Calculated properties

With PBEsol ΔSCF on r²SCAN geometries, we obtain for Mg on Al's site next to N on O's site in rhombohedral LaAlO3 (R-3c) (charge +2, atom: Mg with 5 O at 1.93 to 1.99 Å, part of the defect) (remark: such values missed their lab check, which had only other elements; the frozen core may make Mg's shifts 10 to 20% too large) a Mg 2p core-level binding energy shift relative to substitutional Mg on the Al site in charge state -1 of 0.75 eV.

Calculations on a Mg substitutional on Al adjacent to a S substitutional on N in wurtzite aluminum nitride (charge 0, atom: Mg with 4 N at 1.99 to 2.54 Å and 1 S at 2.34 Å, part of the defect) with HSE06 ΔSCF on r²SCAN geometries (remark: such values missed their lab check, which had only other elements; the frozen core may make Mg's shifts 10 to 20% too large) yield a Mg 2p core-level binding energy shift relative to substitutional Mg on the Al site in charge state -1 of 0.61 eV.